Computed values

We ran LAK on r²SCAN geometries on an O atom (bonded to 3 Ga; 3.40 Å from the defect) at interstitial H (charge -1; as H on metal; nearest metals Ga at 1.5 Å, Ga at 2.0 Å, Ga at 3.2 Å, Zn at 3.3 Å and Ga at 3.6 Å) in amorphous Ga-Zn oxide (Ga:Zn = 5:1) (remark: such values missed their lab check; a learned potential made the glass; usually not the lowest form at this charge; includes a lasting rearrangement of the glass) and found that its quadrupole coupling C_Q of ¹⁷O is 3.65 MHz.
When the formation of CH₃* and SiH₃* from SiH₃CH₃* on (021)-oriented C49-TiSi₂ with silicon termination (axis convention a < c < b) is calculated with rev-vdW-DF2 (remark: not checked against measurements), the reaction energy (each species adsorbed separately) is -1.11 eV.
When Al on Hf's site next to N on O's site in monoclinic HfO2 (P21/c) (charge +3, spin 1/2, on the O site with 3 Hf at a mean 2.08 Å, about C1 symmetry, nucleus: O with 1 N at 1.30 Å and 2 Hf at 2.16 to 2.38 Å, 1.3 Å from the atom with the most spin) is calculated with r²SCAN on HSE06 geometries (remark: in a test radical the isotropic part was over 25% off the all-electron value), the isotropic ¹⁷O hyperfine coupling a is -35.2 MHz and the axial ¹⁷O hyperfine coupling b (A∥ = a + 2b) is -41.5 MHz.
We ran transition-state theory on optB88-vdW//r²SCAN+rVV10 on the reaction ethanedithiol → C2H5S2* + H* (by S-H scission, on the surface's metal atoms; ethanedithiol = 1,2-ethanedithiol) on pristine (100) surface of TiN (1.16 nm² cell, gas at 10 Pa) (remark: r2SCAN+rVV10 missed its lab check on sticking probabilities; a structure isn't fully relaxed; its electronic state is in doubt; with estimated vibrations) and found that its Arrhenius activation energy of the reaction from the adsorbed state (250 °C) is 0.52 eV and its log10 of the rate constant of the reaction from the adsorbed state in s⁻¹ (250 °C) is 7.4.
When the adsorbed product of the step Ge-O-H* + HfCl4 → Ge-O-HfCl3* + HCl (earlier: GeCl4 binds at O-H and loses Cl as HCl, then H2O replaces the grafted group's Cl with OH, releasing HCl (three times)) on α-cristobalite SiO₂(101) surface with 4.9 single silanol groups per nm² (coverage 0.61 per nm²) is calculated with r²SCAN on r²SCAN+rVV10 geometries (remark: the product may have lower forms), the shift of the vacuum level by the adsorbate (relative to the adsorbate-free surface) is 0.54 eV.
When Zr–Al vacancy pair in ZrAl (#63) is calculated with PBEsol + transition-state theory with r²SCAN vibrations (remark: the same calculation in r2SCAN missed its lab check on diffusion in compounds; a lower path may exist), the log10 of the defect's own diffusion coefficient in cm²/s at 300 °C (along a) is -10.1.
We ran LAK on r²SCAN geometries on an O atom (bonded to 1 In and 2 Ga at 1.84 to 2.12 Å) in amorphous InGaZnO4 (defect-free, quenched sample 8) (remark: such values missed their lab check; a learned potential made the glass) and found that its quadrupole coupling C_Q of ¹⁷O is -3.84 MHz.
We ran r²SCAN+rVV10 on the antipolar Pbca phase of Hf₀.₅Zr₀.₅O₂ with 6.25% Ge substitution on the cation sublattice (clamped to the polar phase's (111) plane at +3% biaxial strain, in its own lowest orientation, one quasi-random Hf15Zr15Ge2O64 cell) (remark: not checked against measurements) and found that its shortest edge of the pseudocubic cell is 5.074 Å, its middle edge of the pseudocubic cell is 5.106 Å and its longest edge of the pseudocubic cell is 5.294 Å.